Computed values

| Formula | Symmetry | Functional | Bulk modulus B_0 [GPa] |
|---|---|---|---|
| Ba3In2WO9 | P-3m1 | DFT (r2SCAN) | 142 |
| BaRh6Ge4 | P-6m2 | DFT (r2SCAN) | 169 |
| C3H6NNaO4 | P2_1/c | r²SCAN+rVV10 | 26 |
| BaMg9Ag3 | C2/m | DFT (r2SCAN) | 43 |
| MgFeIr4Ga2 | P4/mmm | DFT (r2SCAN) | 231 |
| GdRh2 | Fd-3m | DFT (r2SCAN) | 163 |
| VCr3Ir4 | I4/mmm | DFT (r2SCAN) | 239 |
| TlZnInCl4 | P2_1/m | r²SCAN+rVV10 | 18 |